crystal  system  theory  mean binding energy of hydrogen atoms in the host's interstices [eV]  volume expansion upon H insertion [%]  hydrogen uptake in atoms per formula unit
Heusler AlZrCo2  element: H  DFT-r2SCAN  0.00  4.6  1